Calculated properties

With r2SCAN+rVV10 with HSE06 band edges, we obtain for monolayer cadmium bromide stacked on monolayer hafnium triselenide (remark: this method failed a lab check: barrier for holes) a VBO (HfSe3 − CdBr2) of 2.23 eV.

With r2SCAN+rVV10, we obtain for Cmc21 BaMgF4(010) on F-43m InP(110) an interface separation energy of 0.688 J/m², a minimum atom–atom distance between film and substrate of 2.33 Å and an interfacial dipole of -1.06 eV.

Calculations on the cubic Mg3NF3(100)/orthorhombic LaOS(201) interface with r2SCAN+rVV10 yield an interface separation energy of 0.882 J/m², a minimum atom–atom distance between film and substrate of 1.98 Å and an interfacial dipole of -0.729 eV.

Calculations on orthorhombic germanium monosulfide (100) deposited on tetragonal silver gallium selenide (110) with r2SCAN+rVV10 with HSE06 band edges yield a VBO (GeS − AgGaSe2) of 0.582 eV and a CBO (GeS − AgGaSe2) of 0.882 eV.

With r2SCAN+rVV10, we obtain for the orthorhombic GeAsSe(001)/zinc-blende aluminum antimonide (110) interface an interface separation energy of 0.178 J/m², a minimum atom–atom distance between film and substrate of 2.64 Å and an interfacial dipole of -0.210 eV.

Calculations on the tetragonal barium calcium tungstate (112)/cubic indium phosphide (110) interface with r2SCAN+rVV10 yield an interface separation energy of 0.878 J/m², a minimum atom–atom distance between film and substrate of 2.12 Å and an interfacial dipole of -1.18 eV.

With r2SCAN+rVV10, we obtain for the orthorhombic molybdenum trioxide (100)/tetragonal InGaSb2(100) [zincblende (110)] interface an interface separation energy of 0.361 J/m², a minimum atom–atom distance between film and substrate of 1.85 Å and an interfacial dipole of 2.40 eV.

With HSE06+SOC, we obtain for the junction between InAlAs (68.75% In) and In0.375Al0.3125Ga0.3125As, pseudomorphic on In0.875Al0.125P(110) a CBO (In0.375Al0.3125Ga0.3125As − In0.6875Al0.3125As) of 0.0485 eV, a VBO (In0.6875Al0.3125As − In0.375Al0.3125Ga0.3125As) of 0.133 eV, a calculated band gap Eg of In0.6875Al0.3125As of 1.04 eV and a calculated band gap Eg of In0.375Al0.3125Ga0.3125As of 1.22 eV.

With r2SCAN+rVV10 with HSE06 band edges, we obtain for orthorhombic barium titanate (010) deposited on tetragonal copper indium diselenide (110) a VBO (BaTiO3 − CuInSe2) of -2.68 eV and a CBO (BaTiO3 − CuInSe2) of 0.0955 eV.

With r2SCAN+rVV10, we obtain for the orthorhombic platinum dioxide (010)/orthorhombic gadolinium aluminate (001) interface an interface separation energy of 3.34 J/m², a minimum atom–atom distance between film and substrate of 1.87 Å and an interfacial dipole of 2.69 eV.

With r2SCAN+rVV10, we obtain for Cmcm Zr3AlN(010) on Pm-3m ZrRu(110) an interface separation energy of 4.29 J/m², a minimum atom–atom distance between film and substrate of 2.82 Å and a work function of Zr3AlN minus that of ZrRu of -0.338 eV.

Calculations on the orthorhombic aluminum tetraoxycarbide (010)/orthorhombic platinum tetrafluoride (010) interface with r2SCAN+rVV10 yield an interface separation energy of 3.10 J/m², a minimum atom–atom distance between film and substrate of 1.69 Å and an interfacial dipole of -3.54 eV.

With r2SCAN+rVV10, we obtain for the bcc molybdenum(100)/antiperovskite Na3OCl(100) interface (remark: this method failed a lab check: work of separation) an interface separation energy of 2.04 J/m².

Calculations on Pt(111) on YAlO3(100) (orthorhombic perovskite structure) with r2SCAN+rVV10 (remark: this method failed a lab check: a work of adhesion's change between two substrates) yield a work of interfacial separation per unit area of 1.42 J/m², a work of adhesion (lesser of the work of separation and twice the metal surface energy) of 1.42 J/m² and a contact angle θ of 109 degrees.

With r2SCAN+rVV10, we obtain for the anti-ThCr2Si2-type Gd2BiO2(001)/cubic zinc selenide (110) interface (remark: this method failed a lab check: work of separation) an interface separation energy of 1.67 J/m².

With r2SCAN+rVV10, we obtain for the cubic titanium nitride (100)/PbFCl-type lanthanum fluorosulfide (001) interface (remark: this method failed a lab check: work of separation) an interface separation energy of 0.689 J/m².

With r2SCAN, we obtain for NaNi4Cd8 (I4/mmm) a mass of Mg taken up in step 1 relative to initial sample mass of 3.3 %.

With r2SCAN+rVV10, we obtain for the fluorite-type nickel disilicide (111)/monoclinic lanthanum niobate (110) interface a minimum atom–atom distance between film and substrate of 1.68 Å and an interfacial dipole of 1.85 eV.

Calculations on 4H-SiC with an amorphous HfO1.22N0.52 overlayer with r2SCAN with hybrid band edges (remark: a learned potential made the glass; this method failed a lab check: barrier for electrons) yield a conduction-band offset ΔEc (HfO1.22N0.52 relative to 4H-SiC) of 0.113 eV.

With r2SCAN+rVV10, we obtain for the tetragonal lanthanum oxyfluoride (100)/trigonal silica(01-11) interface a minimum atom–atom distance between film and substrate of 1.58 Å.

Calculations on the fcc aluminum(100)/tetragonal Ir3Si(001) interface, lattice match 2 with r2SCAN+rVV10 yield an interface separation energy of 5.39 J/m², a minimum atom–atom distance between film and substrate of 2.42 Å and a work function of Al minus that of Ir3Si of -1.00 eV.

With r2SCAN+rVV10, we obtain for the δ-NbN(100)/cubic sodium chloride (100) interface (remark: this method failed a lab check: work of separation) an interface separation energy of 0.433 J/m².

Calculations on HfCuGeAs (#129) with r2SCAN yield a ρ_calc of 9.89 g/cm^3, an energy relative to competing phases of 19 meV per atom, a cohesive energy (E_coh) of 4.81 eV atom⁻¹ and a density of states at the Fermi level of 0.13 per eV per atom.

Calculations on platinum(001) on top of lithium chloride (110) (rock salt structure) with r2SCAN+rVV10 (remark: this method failed a lab check: a work of adhesion's change between two substrates) yield a work of interfacial separation per unit area of 0.780 J/m², a work of adhesion (lesser of the work of separation and twice the metal surface energy) of 0.776 J/m² and a contact angle θ of 134 degrees.

Calculations on tetragonal Ca2ZnN2(001) deposited on tetragonal barium titanate (100) with r2SCAN+rVV10 with HSE06 band edges yield a VBO (Ca2ZnN2 − BaTiO3) of 1.67 eV and a CBO (Ca2ZnN2 − BaTiO3) of -0.0160 eV.

With r2SCAN+rVV10, we obtain for the fcc silver(111)/hexagonal cadmium(0001) interface an interface separation energy of 1.80 J/m², a minimum atom–atom distance between film and substrate of 2.93 Å and a work function of Ag minus that of Cd of 0.425 eV.

Calculations on the tetragonal molybdenum disilicide (001)/rhombohedral AgScO2(01-12) interface, lattice match 2 with r2SCAN+rVV10 (remark: this method failed a lab check: work of separation) yield an interface separation energy of 1.68 J/m².

With r2SCAN+rVV10, we obtain for the tetragonal thorium oxytelluride (001)/hexagonal tungsten diselenide (0001) interface an interface separation energy of 0.288 J/m², a minimum atom–atom distance between film and substrate of 3.82 Å and an interfacial dipole of 0.0275 eV.

Calculations on I4/mcm Ir3Si(101) on Pnma GdAlO3(110) with r2SCAN+rVV10 (remark: this method failed a lab check: work of separation) yield an interface separation energy of 1.74 J/m².

With r2SCAN+rVV10, we obtain for the trigonal V6C5(0001)/cubic calcium(111) interface an interface separation energy of 2.69 J/m², a minimum atom–atom distance between film and substrate of 2.44 Å and a work function of V6C5 minus that of Ca of 2.29 eV.

With r2SCAN+rVV10, we obtain for the Td-WTe2(001)/orthorhombic iron diphosphide (010) interface a minimum atom–atom distance between film and substrate of 3.29 Å and an interfacial dipole of -0.740 eV.

With r2SCAN+rVV10 with HSE06 band edges, we obtain for monolayer lanthanum oxychloride stacked on monolayer PbFI (remark: this method failed a lab check: barrier for holes) a VBO (PbFI − LaOCl) of 1.07 eV.